According to HLE17, H substituting for O (H_{O}) (site 3 of 4) in CaAl2O4 (space group P21/m, No. 11) (6.25% H) has a total spin magnetic moment of the cell of 1 Bohr magnetons and a largest local magnetic moment (spin contribution) of 0.117 Bohr magnetons.
At the r2SCAN level, Au6AgIn3 (space group P21/m, No. 11) (remark: without LO-TO splitting) shows a top zone-centre optical mode of 168 cm^-1.
At the r2SCAN level, Sn substituting for As (Sn_{As}) in ordered Mg0.5Hg0.5SiAs2 (space group I-4, No. 82) (1 in 20) shows an energy of substitution of 1.74 eV.
At the PET-OMat-S+D3(BJ) (machine-learned potential) level, ordered Mg0.2Cd0.6Hg0.2Se0.2Te0.8 (space group P1, No. 1) shows a VRH shear modulus G of 12.52 GPa, a Young's modulus (Voigt–Reuss–Hill average) of 34.08 GPa, a highest phonon frequency at q = 0 for the cell used in the calculation of 281.1 cm^-1, an energy of mixing ΔE_mix (reference states: Cd4HgSeTe4 and Mg4HgSeTe4, both in space group I-4) of 0.307 meV atom⁻¹, a polycrystalline Poisson's ratio ν (Hill average) of 0.361 and an isotropic aggregate VP of 3.155 km s⁻¹.
According to LDA, Ca2PdPtO6 (space group P312, No. 149) has an E_form of -1.89 eV atom⁻¹.
At the PBEsol level, Ti5Co4Al (space group P4/mmm, No. 123) shows a bulk modulus B0 of 158 GPa.
According to HSE06, Ru3Ni (11-20) (space group P-6m2, No. 187) (4.0 Å film) has a WF of 4.37 eV.
According to HISS+SOC, a neutral S vacancy (V_{S}) (site 3 of 4) in TaNb2MoS8 (space group Pmm2, No. 25) (24-atom cell) (remark: doubtful: the average over energy may be far from the value at the Fermi level itself, and can even change the other way) has a DOS within ~0.4 eV of EF of 0.302 states/eV per atom.